Calculated properties

At the GGA-PBEsol level, Te substituting for I (Te_I) (next to 2 In, 3 Rb and 1 Tl) in I4InRb2Tl [P2/m] (substitution level 1/16) shows a net spin moment of the cell of 1 μB and a largest spin moment on one atom of 0.223 μB. According to r²SCAN, In substituting for Ni (In_Ni) in F7FeNa2Ni [Imma] (substitution level 1/4) (remark: not the ground state) has a net spin moment of the cell of 25 μB and a largest spin moment on one atom of 4.049 μB. According to mTASK, Re substituting for Pt (Re_Pt) in cooperite (platinum monosulfide) (substitution level 1/16) (remark: doubtful: the cell's symmetry or starting geometry may have kept it from a lower structure) has a net spin moment of the cell of 3.006 μB and a largest spin moment on one atom of 2.597 μB. According to r²SCAN, Cu substituting for Si (Cu_Si) in C2N4Si [Pn-3m] (substitution level 1/4) has a net spin moment of the cell of 2.992 μB and a largest spin moment on one atom of 0.748 μB. At the AM05 level, the neutral Li interstitial (Li_i) in M-carbon (C) (32-atom supercell) (remark: doubtful: the moment doesn't fit the electron count, so bands are partly filled on this k-mesh) shows a net spin moment of the cell of 0.851 μB and a largest spin moment on one atom of 0.191 μB. At the MS-B86bl level, Ni substituting for Ge (Ni_Ge) in beta-germanium(IV) nitride (doped with 8.33% nickel) shows a net spin moment of the cell of 4 μB and a largest spin moment on one atom of 1.837 μB. According to HSE, Ga substituting for Zn (Ga_Zn) (site 2 of 2) in CdHgTe3Zn [P3m1] (substitution level 1/8) (remark: doubtful) has a net spin moment of the cell of 0.000 μB and a largest spin moment on one atom of 0.000 μB. According to GGA-PBEsol, neutral interstitial Sc (Sc_i) in BaCuScTe3 [Cmcm] (36-atom supercell) (remark: doubtful: the moment doesn't fit the electron count, so bands are partly filled on this k-mesh) has a net spin moment of the cell of 1.175 μB and a largest spin moment on one atom of 0.352 μB. According to GGA-PBEsol, a neutral Cd vacancy (V_Cd) (site 1 of 6) in Cd2SeTe [Pmm2] (24-atom supercell) (remark: doubtful) has a net spin moment of the cell of 0.079 μB. According to r²SCAN, Ga substituting for Cu (Ga_Cu) in CuBC4N4 (copper(I) tetracyanoborate) [P-43m] (substitution level 1/4) has a net spin moment of the cell of 2 μB and a largest spin moment on one atom of 0.089 μB. According to GGA-PBEsol, Si substituting for P (Si_P) in AlHPRb [P63mc] (substitution level 1/18) has a net spin moment of the cell of 1 μB and a largest spin moment on one atom of 0.317 μB. At the GGA-PBEsol level, Cd substituting for Ga (site 2 of 7) in Ga7AlP4As4 [R3m] (14.3% Cd) (remark: doubtful: the k-mesh, or the interpolation on it, may be too coarse) shows a net spin moment of the cell of 0.130 μB and a largest spin moment on one atom of 0.061 μB.